Calculated properties

Calculations on Li₂ReCl₆ [P3̄1m] with LDA (remark: not the ground state) yield a volume of 19.5 Å³/atom.
With CHGNet 0.3.0 (machine-learned potential), we obtain for Nb5B6 [Cmmm] (+1.5% uniaxial strain along [010]) a volume of 11.0 Å³/atom.
Calculations on AsTe [Fm3̄m] with HISS+SOC yield a volume of 25.0 Å³/atom.
Calculations on Hf₂Ir₃Ni₃ [Pmmm] with MACE-MPA-0 (machine-learned potential) yield a volume of 14.5 Å³/atom.
Calculations on Sr₂Ti₂As₂OF₂ [I4/mmm] with SevenNet-l3i5 (machine-learned potential) yield a volume of 18.1 Å³/atom.
With r2SCAN, we obtain for Ba3CaLa2N4 [Pm] (at 3 GPa) a volume of 24.1 Å³/atom.
With PET-MAD-S 1.6 (machine-learned potential), we obtain for TlSe-type In₀.₅Ga₀.₅Te a volume of 30.8 Å³/atom.
Calculations on Hf₃Co₆B₃Si₂Ge [Fmm2] with LDA+SOC yield a volume of 11.2 Å³/atom.
Calculations on ordered Lu₂Sn₁.₅Ge₀.₅O₇ [R3̄m] with MACE-MPA-0 (machine-learned potential) yield a volume of 12.2 Å³/atom.
With PBEsol, we obtain for K₂CaBr₄ [I4/mmm] a volume of 36.6 Å³/atom.
With PET-MAD-S 1.6 (machine-learned potential), we obtain for Ca₅Pb₄Al [P4/mmm] (P = 1 GPa) (remark: doubtful: it relaxed to a cell whose proportions differ from the given one's by over 8%) a volume of 28.2 Å³/atom.
Calculations on FeCoPtNi [Pmmm] ((001) in-plane biaxial strain of -0.5%) with EAM (force field) yield a volume of 11.7 Å³/atom.